1. C54-TiSi2, Y_Ti: r2SCAN (remark: not checked against measurements) relaxation volume ΔV_rel 16.2 Å^3, dE_f/dε for biaxial strain in the (001) plane, tension positive -225 meV/%, slope of defect formation energy vs. axial tensile strain, uniaxial stress in the [100] direction -106 meV/%
2. rutile GeO2 (P42/mnm), v_O-v_O, lowest-energy configuration for each charge state: HSE06 (remark: not checked against measurements) relaxation volume for q = +2, E_F at the VBM 3.9 Å^3, relaxation volume ΔV_rel of the +2 charge state, Fermi energy at the conduction band edge 20.8 Å^3, ∂E^f/∂ε_biax, (001) plane, tensile ε > 0, q = +2, E_F = VBM -220 meV/%, formation energy change per unit tensile strain under [100] uniaxial stress, q = +2, E_F at the valence band maximum -60 meV/%
3. rock-salt MgO, Sc_Mg, lowest-energy configuration for each charge state: DD-r2SCAN (remark: not checked against measurements) relaxation volume for q = +1, E_F at the VBM 4.7 Å^3, relaxation volume ΔV_rel of the +1 charge state, Fermi energy at the conduction band edge 15.0 Å^3, ∂E^f/∂ε_biax, (001) plane, tensile ε > 0, q = +1, E_F = VBM -74 meV/%, formation energy change per unit tensile strain under [110] uniaxial stress, q = +1, E_F at the valence band maximum -35 meV/%
4. diamond (C), Cr_i, lowest-energy state along the hop path: r2SCAN (remark: a rival form or path lies close; this method missed its lab check) V_rel (q = 0) 17.4 Å^3
5. monoclinic ZrO2, v_O-S_O, lowest-energy state along the hop path: r2SCAN (remark: a rival form or path lies close; not checked against measurements) relaxation volume for q = +2, E_F at the VBM 9.4 Å^3, relaxation volume ΔV_rel of the +2 charge state, Fermi energy at the conduction band edge 9.7 Å^3
6. Si2N2O (Cmc21), B on Si's site, in its lowest form at each charge: HSE06 (remark: not checked against measurements) relaxation volume for q = -1, E_F at the VBM -7.0 Å^3, relaxation volume ΔV_rel of the -1 charge state, Fermi energy at the conduction band edge -16.3 Å^3, ∂E^f/∂ε_biax, (001) plane, tensile ε > 0, q = -1, E_F = VBM 106 meV/%, formation energy change per unit tensile strain under [100] uniaxial stress, q = -1, E_F at the valence band maximum 26 meV/%
7. ordered Hf0.5Zr0.5O2 (Pc), Ga_Hf-F_O, atomically ordered alloy, global-minimum geometry for each charge state q: HSE06 (remark: not checked against measurements) V_rel (q = 0) -0.6 Å^3, strain derivative of the formation energy in charge state 0 under tensile biaxial strain in the (001) plane 1 meV/%, formation energy change per unit tensile strain under [100] uniaxial stress, defect charge 0 -23 meV/%
8. β-Si3N4, C_Si, lowest-energy configuration for each charge state: r2SCAN (remark: not checked against measurements) relaxation volume for q = -2, E_F at the VBM -1.4 Å^3, relaxation volume ΔV_rel of the -2 charge state, Fermi energy at the conduction band edge -6.1 Å^3, ∂E^f/∂ε_biax, (001) plane, tensile ε > 0, q = -2, E_F = VBM 96 meV/%, rate of change of the formation energy with uniaxial-stress tensile strain along [100], q = -2, Fermi energy at the valence band edge, lowest value over orientations 2 meV/%, maximum strain derivative of the defect formation energy over orientations, uniaxial tension along [100], charge state -2, Fermi level at the VBM 70 meV/%
9. 4H-SiC (P63mc), O on C's site next to interstitial F, in its lowest form at each charge: HSE06 (remark: not checked against measurements) V_rel (q = 0) 10.7 Å^3, strain derivative of the formation energy in charge state 0 under tensile biaxial strain in the (001) plane -232 meV/%, strain derivative of the defect formation energy for uniaxial stress along [100] (tensile strain positive), charge state 0, minimum over defect orientations -129 meV/%, strain sensitivity of the defect formation energy under [100] uniaxial tensile stress, signed maximum over orientations (q = 0) -17 meV/%
10. wurtzite AlN (P63mc), vacancy of Al, in its lowest form at each charge: DD-r2SCAN (remark: not checked against measurements) relaxation volume for q = -2, E_F at the VBM 5.6 Å^3, relaxation volume ΔV_rel of the -2 charge state, Fermi energy at the conduction band edge -8.4 Å^3, ∂E^f/∂ε_biax, (001) plane, tensile ε > 0, q = -2, E_F = VBM -350 meV/%, rate of change of the formation energy with uniaxial-stress tensile strain along [100], q = -2, Fermi energy at the valence band edge, lowest value over orientations -143 meV/%, maximum strain derivative of the defect formation energy over orientations, uniaxial tension along [100], charge state -2, Fermi level at the VBM -116 meV/%
11. L12 ScAl3, Au_Sc: RPBE (remark: not checked against measurements) relaxation volume ΔV_rel 4.1 Å^3, minimum dE_f/dε over defect orientations for biaxial tensile strain in the (001) plane -41 meV/%, largest (most positive or least negative) strain derivative of the formation energy among defect orientations, (001) biaxial tension -19 meV/%, lowest slope of formation energy vs. tensile strain among defect orientations, uniaxial stress along [100] -26 meV/%, strain derivative of the defect formation energy for uniaxial stress along [100] (tensile strain positive), maximum over defect orientations -8 meV/%
12. bcc Fe, Ag_Fe: RPBE (remark: this method missed its lab check) relaxation volume ΔV_rel 12.0 Å^3, dE_f/dε for biaxial strain in the (110) plane, tension positive -147 meV/%, slope of defect formation energy vs. axial tensile strain, uniaxial stress in the [100] direction -39 meV/%
13. cubic In2O3, v_O-N_O, lowest-energy state along the hop path: PBEsol (remark: a rival form or path lies close; not checked against measurements) relaxation volume for q = +1, E_F at the VBM 4.3 Å^3, relaxation volume ΔV_rel of the +1 charge state, Fermi energy at the conduction band edge 9.6 Å^3
14. alpha-MoSi2, Mg_Mo: PBEsol (remark: not checked against measurements) relaxation volume ΔV_rel 5.7 Å^3, dE_f/dε for biaxial strain in the (001) plane, tension positive -138 meV/%, slope of defect formation energy vs. axial tensile strain, uniaxial stress in the [100] direction -51 meV/%
15. ferroelectric orthorhombic HfO2, v_O-v_O, lowest-energy configuration for each charge state: r2SCAN (remark: not checked against measurements) relaxation volume for q = -4, E_F at the VBM 5.9 Å^3, relaxation volume ΔV_rel of the -4 charge state, Fermi energy at the conduction band edge -1.2 Å^3, ∂E^f/∂ε_biax, (001) plane, tensile ε > 0, q = -4, E_F = VBM -14 meV/%, formation energy change per unit tensile strain under [100] uniaxial stress, q = -4, E_F at the valence band maximum 113 meV/%
16. alpha-Al2O3, v_O-Mg_Al, lowest-energy configuration for each charge state: HSE06 (remark: not checked against measurements) V_rel (q = 0) 3.5 Å^3
17. Ru (P63/mmc), Os_Ru: r2SCAN relaxation volume V_rel calculated with a supercell of 216 lattice sites 0.6 Å^3, separation between the defect atom and its nearest Ru neighbour 2.64 Å, Bader charge of the Os defect atom -0.12 e
18. face-centered cubic Au, complex formed by a single vacancy and a vanadium substitutional, lowest-energy state along the hop path: RPBE (remark: the same calculation in PBEsol missed its lab check) relaxation volume ΔV_rel -10.1 Å^3
19. wurtzite GaN (P63mc), v_N-As_N, lowest-energy state along the hop path: HSE06 (remark: a rival form or path lies close; not checked against measurements) relaxation volume for q = +1, E_F at the VBM 16.1 Å^3, relaxation volume ΔV_rel of the +1 charge state, Fermi energy at the conduction band edge 22.2 Å^3
20. Cu (Fm-3m), Mg on Cu's site: RPBE (remark: the same calculation in PBEsol missed its lab check) relaxation volume ΔV_rel 6.0 Å^3, dE_f/dε for biaxial strain in the (111) plane, tension positive -61 meV/%, slope of defect formation energy vs. axial tensile strain, uniaxial stress in the [100] direction -9 meV/%
21. IrSi (Pnma), Si_Ir: r2SCAN (remark: the crystal distorts easily, so it may depend on the cell; may depend on the cell's size) relaxation volume V_rel calculated with a supercell of 192 lattice sites 2.1 Å^3, separation between the defect atom and its nearest Si neighbour 2.46 Å, Si defect-atom offset from the site center, Δr 0.36 Å, Bader charge of the Si defect atom 0.66 e
22. zinc-blende AlAs (F-43m), F_i, lowest-energy state along the hop path: HSE06 (remark: not checked against measurements) relaxation volume for q = -1, E_F at the VBM 4.7 Å^3, relaxation volume ΔV_rel of the -1 charge state, Fermi energy at the conduction band edge 8.0 Å^3
23. hexagonal La2O3 (P-3m1), Si on La's site, in its lowest form at each charge: HSE06 (remark: not checked against measurements) relaxation volume for q = -1, E_F at the VBM 5.9 Å^3, relaxation volume ΔV_rel of the -1 charge state, Fermi energy at the conduction band edge 5.0 Å^3, ∂E^f/∂ε_biax, (001) plane, tensile ε > 0, q = -1, E_F = VBM -51 meV/%, rate of change of the formation energy with uniaxial-stress tensile strain along [100], q = -1, Fermi energy at the valence band edge, lowest value over orientations -15 meV/%, maximum strain derivative of the defect formation energy over orientations, uniaxial tension along [100], charge state -1, Fermi level at the VBM 4 meV/%
24. CuAl2 (I4/mcm), S migration by the interstitial mechanism, at the highest saddle for diffusion along [001], S next to 5 Al and 4 Cu: r2SCAN (remark: rough, from a coarse k-mesh) relaxation volume ΔV_rel 25.1 Å^3